Computed values

At the DFT (LDA) level, Pd7In in I4/mmm (+3% uniaxial strain along [100], other dimensions held) shows a DOS near E_F (about ±0.2 eV) of 1.357 states/eV per atom.
According to DFT-HSE06, Nb2W3 in R-3m has a DOS near E_F (about ±0.2 eV) of 0.415 states/eV per atom, a shear modulus (VRH average) of 87.61 GPa, an E_Hill of 237.1 GPa, an elastic stiffness constant C11 of 381.4 GPa, an elastic stiffness constant C12 of 198.1 GPa and an elastic stiffness constant C13 of 228.5 GPa.
According to optB86b-vdW, LiIrBi2O6 in R3 (-1.2% biaxial strain in the (11-20) plane) has a DOS near E_F (about ±0.2 eV) of 0.462 states/eV per atom.
According to DFT-HSE06, Sb3GaN4 in P3m1 has a DOS near E_F (about ±0.2 eV) of 0.256 states/eV per atom.